{"formula": "MnO7TeV2", "sg": "P-1", "xc": "r²SCAN+U", "conduction-band density-of-states effective mass [m_e]": 9.9, "effective density of states in the conduction band at room temperature [cm⁻³]": 7.8e+20, "energy of the next same-spin conduction band above the lowest conduction band [eV]": 0.13, "exchange splitting between the conduction band minima of the two spin channels [eV]": 0.87, "effective hole mass [m_e]": 7.0, "hole density-of-states effective mass [m_e]": 4.8}
{"formula": "Ag7Mg2Sr3", "sg": "R-3m", "xc": "DFT-r2SCAN", "cell volume per atom [Å³ per atom]": 23}
{"formula": "B6BaNi12", "sg": "R-3m", "xc": "DFT-r2SCAN", "bulk modulus B0 [GPa]": 173}
{"formula": "Br6CrInRb", "sg": "P312", "xc": "r²SCAN+U+rVV10", "electron eff. mass (ab plane) [m_e]": 12}
{"formula": "Br6NaTlU", "sg": "P-31c", "xc": "r²SCAN+U", "U spin moment magnitude (with SOC) [Bohr magnetons]": 1.85, "total ms (with SOC) [μB per formula unit]": 1.90}
{"formula": "Ba5Ge2Sn", "sg": "I4/mcm", "xc": "DFT-r2SCAN", "plasma frequency [eV]": 0.88, "root-mean-square Fermi velocity [×10⁵ m/s]": 2.21, "bulk resistivity × electron mean free path [×10⁻¹⁶ Ω m²]": 164, "ωp,min [eV]": 0.42, "highest plasma frequency ωp in any direction [eV]": 1.04, "resistivity scaling figure of merit ρλ for the best axis [×10⁻¹⁶ Ω m²]": 122}
{"formula": "y-O7Si2Y2", "xc": "DFT-r2SCAN", "bulk modulus of elasticity [GPa]": 114, "expt.": "O7Si2Y2 (γ, P21/c): bulk modulus 112 GPa (ceramic)"}
{"formula": "La2Pt3Si4Ti", "sg": "P-4m2", "xc": "DFT-r2SCAN", "principal component of the electric field gradient at the lanthanum site [×10²¹ V/m²]": 3.69, "asymmetry parameter η of the La EFG tensor": 0.36, "modulus of the lanthanum nuclear quadrupole coupling e²Qq/h [MHz]": 18.4, "max. NQR freq. (La) [MHz]": 3.88, "principal component of the electric field gradient at the titanium site [×10²¹ V/m²]": -0.24, "asymmetry parameter η of the Ti EFG tensor": 0.00}